gas-phase dissociative ionization e⁻ + ScCl2(OMe) → ScCl2 + OCH3⁺ (rearranged) + 2 e⁻
functional: ωB97M-V//ωB97X-D3(BJ)
remark: not checked against measurements; unsure, as CCSD(T) disagrees
thermodynamic threshold (T = 0 K): 12.15 eV

dissociative electron attachment to gas-phase RuH yielding H⁻ and Ru
functional: B2GP-PLYP-D3(BJ)//ωB97X-D3(BJ)
remark: not checked against measurements; an atom's spin-orbit lowering may be too small
thermodynamic threshold (T = 0 K): 2.02 eV

gas-phase dissociative electron attachment e⁻ + MoO2(NMe2) → MoO(NMe2) + O⁻
functional: CCSD(T)//ωB97X-D3(BJ)
remark: not checked against measurements; some of this molecule's thresholds have a large triples correction
thermodynamic threshold (T = 0 K): 5.38 eV

the gas-phase dissociative electron attachment e⁻ + MgFCl → MgF⁻ + Cl
functional: B2GP-PLYP-D3(BJ)//ωB97X-D3(BJ)
remark: not checked against measurements
thermodynamic threshold (T = 0 K): 3.38 eV